DFT results

With HSE, we obtain for GeSi3O8 [P3221] a calculated Eg (direct) of 6.99 eV, a bandgap calculated with spin–orbit coupling (SOC) of 6.94 eV, a density of 2.97 g cm⁻³ and an energy relative to competing phases of 16 meV atom⁻¹.

With r²SCAN, we obtain for the KPrMo2O8 (112) surface [I-4] a surface formation energy of 0.52 J/m^2.

Calculations on InAsTe3 [Cmc21] with G0W0 from r2SCAN yield a calculated Eg^QP (G₀W₀) of 0.54 eV.

With HSE06 (on a learned potential's structures, which DFT didn't relax again where its forces were small, with any size correction from that potential's own relaxations, and in HSE06's lattice), we obtain for clinopyroxene CaMnSi2O6 a HSE06-calculated migration energy Em of H_i along the easiest route of 0.243 eV.

Calculations on FeTi15S32 [C2] with r²SCAN yield a ΔHf of -1.40 eV atom⁻¹.

With the study of a defect in DD-RSH-CAM (with r2SCAN's lattice and size correction), we obtain for an O vacancy in dysprosium oxide (Dy2O3) [P-3m1] (remark: 4f levels left out) a DD-RSH-CAM depth of the anion-vacancy donor level below the CBM of 1.87 eV.

With G0W0 from r2SCAN (with r2SCAN's spin-orbit coupling added), we obtain for AuOCl [R-3] a calculated spin-orbit-corrected G0W0 minimum direct gap of 2.87 eV and a lowest direct bandgap relative to the fundamental bandgap (one-shot GW with spin-orbit interaction) of 0.20 eV.

With r²SCAN, we obtain for Lu2ZrO5 [C2/c] an atomic volume of 13.8 Å³/atom.